Calculated properties

r2SCAN+rVV10 gives the reaction Mo(NMe2)3* + H2 → MoH(NMe2)2* + HNMe2 on amorphous Si3N4 with 4.3 NH2 and 4.3 NH per nm², carrying the product of N-H* + Mo(NMe2)4 → N-Mo(NMe2)3* + HNMe2 (1.16 nm² supercell) (remark: a structure isn't fully relaxed; its edge-sharing tetrahedra may be unusually reactive; one patch of a glass that a learned potential made; the reference surface relaxed to a lower form; the slab has a lower form) a Mo–H bond length of the newly formed bond in the product of 1.71 angstrom.